Computed values

When tetragonal Pt-Hg-In compound Pt3HgIn2 (space group P4/mmm) (biaxially strained by +4.5% in the (001) plane, cell otherwise fixed) is calculated with GGA-PBEsol, the density of states within about 0.2 eV of the Fermi energy is 0.489 states/eV per atom, the energy relative to the unstrained structure is 61.64 meV atom⁻¹ and the mean in-plane normal stress in the tension-positive convention is 10.97 GPa.
We ran rev-vdW-DF2 on trigonal ZnMg2S2Te (space group P3m1) and found that its density of states within about 0.2 eV of the Fermi energy is 0.123 states/eV per atom.
We ran optB86b-vdW on L12 AgCu3 (space group Pm-3m) (on the lattice of PdCu3) (remark: doubtful: the k-mesh, or the interpolation on it, may be too coarse) and found that its density of states within about 0.2 eV of the Fermi energy is 0.328 states/eV per atom and its average band velocity magnitude at E_F is 8.974 10⁵ m/s.
When Ba2IrCuGa4 (space group Amm2) is calculated with SOGGA, the density of states within about 0.2 eV of the Fermi energy is 0.551 states/eV per atom.
We ran HSE06 on monoclinic Fe-Pt compound Fe3Pt (space group P2/m) and found that its density of states within about 0.2 eV of the Fermi energy is 0.321 states/eV per atom, its spin polarization P close to the Fermi level is -31.98 % and its max. atomic spin moment m_s is 3.126 μ_B. When Fe3Pt (ordered fcc, Pm-3m) is measured, the ordered moment is 2.7 μB (for Fe).
We ran vdW-DF2 on tetragonal Pd-Ni-In-Sn compound PdNiInSn (space group P4mm) (-3.6% uniaxial strain parallel to [001]) and found that its density of states within about 0.2 eV of the Fermi energy is 0.463 states/eV per atom and its average band velocity magnitude at E_F is 6.253 10⁵ m/s.
When tetragonal Sr-Ag compound Sr5Ag (space group P4/mmm) ((100)-plane biaxial strain: +2%) is calculated with GGA-PBEsol, the density of states within about 0.2 eV of the Fermi energy is 1.012 states/eV per atom and the mean in-plane normal stress in the tension-positive convention is 0.780 GPa.
We ran GGA-PBEsol on Mg2Ta2Sc (space group I4/mmm) and found that its density of states within about 0.2 eV of the Fermi energy is 0.726 states/eV per atom.
We ran GGA-PBEsol on cubic MgZr3C (magnesium zirconium carbide) (space group Pm-3m) and found that its density of states within about 0.2 eV of the Fermi energy is 0.549 states/eV per atom.
When hexagonal ScAgSi (scandium silver silicide) (space group P-62m) is calculated with SCAN, the density of states within about 0.2 eV of the Fermi energy is 0.183 states/eV per atom.
We ran LAK on MnPdN2 (space group I-42d) (remark: doubtful: the cell's symmetry or starting geometry may have kept it from a lower structure) and found that its density of states within about 0.2 eV of the Fermi energy is 0.783 states/eV per atom.
We ran SCAN+rVV10 on tetragonal RbMnS2 (rubidium manganese sulfide) (space group I-4m2) (remark: not the ground state) and found that its density of states within about 0.2 eV of the Fermi energy is 0.431 states/eV per atom, its average band velocity magnitude at E_F is 3.156 10⁵ m/s, its spin polarization P close to the Fermi level is 100 % and its max. atomic spin moment m_s is 3.897 μ_B.
When rhombohedral Ta (space group R-3m) is calculated with r²SCAN, the density of states within about 0.2 eV of the Fermi energy is 1.260 states/eV per atom and the average band velocity magnitude at E_F is 3.858 10⁵ m/s.
When BaEuCu2Se2F2 (space group P4mm) is calculated with GGA-PBEsol, the density of states within about 0.2 eV of the Fermi energy is 0.970 states/eV per atom, the spin polarization P close to the Fermi level is 99.00 % and the max. atomic spin moment m_s is 6.624 μ_B.
We ran r²SCAN+D3(BJ) on Hf4V5 (space group I4/mmm) and found that its density of states within about 0.2 eV of the Fermi energy is 1.105 states/eV per atom, its spin polarization P close to the Fermi level is -34.92 % and its max. atomic spin moment m_s is 2.007 μ_B.
We ran r²SCAN on PtHg7 (space group Fm-3m) and found that its density of states within about 0.2 eV of the Fermi energy is 0.439 states/eV per atom.
When tetragonal Sr-In-Bi compound Sr2InBi5 (space group I4/mmm) (lattice fixed to that of Ca2InBi5) is calculated with GGA-PBEsol, the density of states within about 0.2 eV of the Fermi energy is 0.537 states/eV per atom.
We ran GGA-PBEsol on tetragonal Mg-Rh-Ga compound Mg3Rh4Ga (space group P4/mmm) (remark: doubtful) and found that its density of states within about 0.2 eV of the Fermi energy is 0.462 states/eV per atom.
We ran AM05 on cubic Ba-Pt compound Ba4Pt (space group Pm-3m) ((001)-plane biaxial strain: +1.5%) and found that its density of states within about 0.2 eV of the Fermi energy is 0.794 states/eV per atom.
We ran optPBE-vdW on Mn2Al (space group I4/mmm) (+1% biaxial strain in the (110) plane, other dimensions held) and found that its density of states within about 0.2 eV of the Fermi energy is 0.990 states/eV per atom, its average band velocity magnitude at E_F is 2.008 10⁵ m/s, its energy relative to the unstrained structure is 3.334 meV atom⁻¹ and its mean in-plane normal stress in the tension-positive convention is 4.558 GPa.
We ran N12 on orthorhombic Zr2ZnN (zirconium zinc nitride) (space group Cmcm) and found that its density of states within about 0.2 eV of the Fermi energy is 0.507 states/eV per atom.
When cubic W-Cu compound WCu7 (space group Fm-3m) is calculated with rVV10, the density of states within about 0.2 eV of the Fermi energy is 1.077 states/eV per atom.
When rhombohedral Fe3Si2 (iron silicide) (space group R-3m) ((0001)-plane biaxial strain: -0.75%) is calculated with r²SCAN, the density of states within about 0.2 eV of the Fermi energy is 0.458 states/eV per atom, the spin polarization P close to the Fermi level is -14.53 % and the max. atomic spin moment m_s is 2.213 μ_B.
When rhombohedral Pd3GeSe5 (space group R3) is calculated with r²SCAN-L, the density of states within about 0.2 eV of the Fermi energy is 0.406 states/eV per atom.